| Crystal | Space group | System | expt. | Method | Remark | Result |
|---|---|---|---|---|---|---|
| CdTe | Pbca, no. 61 | (010)-oriented surface, 13.8 Å film | bulk CdTe (phase not stated): band gap 1.44 eV (298 K, one of two phases listed, phase not identified) | HLE17 | - | calculated band gap 1.95 eV |
| As$_4$CuPdSr$_2$ | Amm2, no. 38 | (010)-oriented surface, 11.0 Å film | - | vdW-DF-cx | doubtful: it includes the strain energy of another functional's geometry | surface energy 1.08 J/m² |
| MgGa2 | - | (0001) film, about 10 Å thick | - | DFT-HSE06 | - | calculated band gap 0.00 eV |
| Cs$_2$Li$_2$Se$_4$Th | C2/m, no. 12 | neutral lithium on the selenium site (3-fold site), 27-atom cell | - | LAK | - | net spin moment of the cell 1 μB; largest spin moment on one atom 0.352 μB |
| BiO$_4$V | C2, no. 5 | (100)-oriented surface, 6.3 Å film | - | MACE-MPA-0 (machine-learned potential) | - | surface energy 0.26 J/m² |
| AsMnORh | P4/nmm, no. 129 | neutral nitrogen interstitial defect, 32-atom cell, from the pure elements | - | DFT-HSE06 | doubtful: it includes the strain energy of another functional's geometry | formation energy 3.88 eV |
| CoF$_5$Y | C2/c, no. 15 | neutral cobalt on the yttrium site, 28-atom cell | - | DFT-PBEsol | - | calculated gap between filled and empty levels 0.000 eV |
| Cs$_2$Cu$_3$F$_{12}$Hf | R$\bar{3}$m, no. 166 | neutral fluorine interstitial, 36-atom cell | - | HSE12s | not the ground state; doubtful: the result may have an error that comes from the set-up or the analysis | calculated widest gap near the Fermi level 3.062 eV |
| CdFrI$_3$ | C2/m, no. 12 | - | - | DFT-HSE06 | - | formation energy -1.20 eV per atom |
| Cs$_2$I$_6$Po | Fm$\bar{3}$m, no. 225 | (111)-oriented surface, 20.3 Å film | - | DFT (LDA) | doubtful: it includes the strain energy of another functional's geometry | surface energy 0.08 J/m² |
| Mo$_2$S$_5$SeTa | Cm, no. 8 | - | - | MACE-MPA-0 (machine-learned potential) | doubtful: it includes the strain energy of another functional's geometry | energy of mixing from TaMo2Se6 and TaMo2S6 in the Cm structure -7.018 meV/atom |
| Co$_6$MgP$_4$ | P$\bar{6}$m2, no. 187 | arsenic-for-phosphorus substitution (9-fold site), 1 in 12 | - | DFT-r2SCAN | - | substitution energy 1.46 eV |
| Ni$_3$Sn$_2$Zr$_2$ | R3m, no. 160 | (11$\bar{2}$0)-oriented surface, 8.7 Å film | - | HISS | - | calculated band gap 0.00 eV |
| Al$_5$CuNi$_4$ | P4/mmm, no. 123 | (101)-oriented surface, 8.5 Å film | - | HSE12 | - | calculated band gap 0.00 eV |
| Co$_5$Fe$_2$NiPt | Cm, no. 8 | - | - | EAM (force field) | - | bulk modulus 174 GPa |
| Cs$_2$CuRb$_3$Sb$_2$ | R3m, no. 160 | - | - | revM06 | doubtful: it includes the strain energy of another functional's geometry | energy of mixing from Cs5CuSb2 and Rb5CuSb2 in the R-3m structure -17.29 meV/atom |